DFT results

Q: What does SevenNet-l3i5 (machine-learned potential) give for GeCSe₄ (space group C2)?
A: The cell volume per atom is 28 Å³ per atom.